Computed values

CoNi3Cu2 [P-3m1], (0001) surface, 18.2 Å film; HSE06 (remark: doubtful: it includes the strain energy of another functional's geometry); surface energy per unit area 1.38 J m-2
ZrMnS₃ [P2₁/m, #11], (001) facet, 14.4 Å slab; optB86b-vdW (remark: doubtful: it includes the strain energy of another functional's geometry); surface energy per unit area 0.57 J m-2
CrCuBaTe₃ [P2₁/m, #11], (010) facet, 8.4 Å slab; r²SCAN+rVV10 (remark: doubtful: it includes the strain energy of another functional's geometry); surface energy per unit area 0.62 J m-2
TaWAs₃ [C2/m, #12], (100) facet, 11.0 Å slab; PET-OMat-S (machine-learned potential); surface energy per unit area 0.55 J m-2
Pd₂Ca₃As₄ [C2/m, #12], (001) facet, 16.1 Å slab; HSE12s+SOC (remark: doubtful: it includes the strain energy of another functional's geometry); surface energy per unit area 0.80 J m-2
Ca5Mg4Y [P4/mmm], (110) surface, 8.2 Å film; GGA-PBEsol; surface energy per unit area 0.63 J m-2
Ga₂BN₃ [Imm2, #44], (100) facet, 8.8 Å slab; HSE06 (remark: doubtful: it includes the strain energy of another functional's geometry); surface energy per unit area 1.44 J m-2
TaIrSi [Pnma], (110) surface, 4.9 Å film; GGA-PBEsol; surface energy per unit area 2.60 J m-2
Mo₃VNb [Cmcm, #63], (110) facet, 8.5 Å slab; HSE06 (remark: doubtful: it includes the strain energy of another functional's geometry); surface energy per unit area 3.17 J m-2
KScSeTe [R3m], (11-20) surface, 6.1 Å film; r²SCAN; surface energy per unit area 0.53 J m-2
MgB₄ [Pnma, #62], (001) facet, 7.4 Å slab; PET-MAD-S 1.6 (machine-learned potential); surface energy per unit area 2.28 J m-2
NbLi₃O₄ [I4/mmm, #139], (100) facet, 8.2 Å slab; GGA-PBEsol; surface energy per unit area 0.44 J m-2
ZnMgSr [P6̄m2, #187], (112̄0) facet, 9.6 Å slab; GGA-PBEsol; surface energy per unit area 0.70 J m-2
Rh3Sn [Pm-3m], (111) surface, 11.3 Å film; HSE06 (remark: doubtful: it includes the strain energy of another functional's geometry); surface energy per unit area 1.43 J m-2
Pt₃Mg₄ [R3̄m, #166], (0001) facet, 14.1 Å slab; GGA-PBEsol; surface energy per unit area 0.98 J m-2
Sr2SbBr [R-3m], (11-20) surface, 7.1 Å film; PET-MAD-S 1.6 (machine-learned potential); surface energy per unit area 0.67 J m-2
Sc4ZrCu5 [P4/mmm], (101) surface, 12.6 Å film; MACE-MPA-0 (machine-learned potential); surface energy per unit area 1.49 J m-2
RuRe₃ [Imm2, #44], (100) facet, 8.2 Å slab; SevenNet-0 (machine-learned potential); surface energy per unit area 3.07 J m-2
SrHfB2C2 [P-3m1], (11-20) surface, 7.4 Å film; GGA-PBEsol; surface energy per unit area 1.37 J m-2
AlV₈ [I4/mmm, #139], (110) facet, 6.3 Å slab; GGA-PBEsol; surface energy per unit area 3.00 J m-2
Au6Ag5Sn [C2/m], (010) surface, 4.4 Å film; vdW-DF-C09 (remark: doubtful: it includes the strain energy of another functional's geometry); surface energy per unit area 1.58 J m-2
InCo₂Y [Pmma, #51], (001) facet, 21.2 Å slab; r²SCAN (remark: doubtful); surface energy per unit area 0.87 J m-2
Cu₅P₂ [Ibam, #72], (010) facet, 11.1 Å slab; PET-OMAD-S (machine-learned potential); surface energy per unit area 1.03 J m-2
Rh₃Si [I4/mcm, #140], (101) facet, 4.3 Å slab; MACE-MPA-0 (machine-learned potential); surface energy per unit area 1.86 J m-2